Simulation summary

r2SCAN+rVV10 gives the etch step (*NH)2(*O)Si(OH) + HF(g) + H2O(g) → (*NH)2(*O)SiF + H2O(g) + H2O(g) (HF replacing OH, with H2O as the proton's relay) on NH2/OH/NH-terminated a-Si2N2O (1.7, 3.4 and 3.4 groups/nm², respectively) (attack on the 1.62 Å bond of the Si with pre-reaction bonds to O (1.62, 1.66 Å) and N (1.70, 1.73 Å), in a cell of 1.18 nm²) (remark: its edge-sharing tetrahedra may be unusually reactive; one patch of a glass that a learned potential made; one site of one small amorphous model; the surface is metastable, as it has a lower form) a length of the new silicon–fluorine bond in the reaction product of 1.59 Å.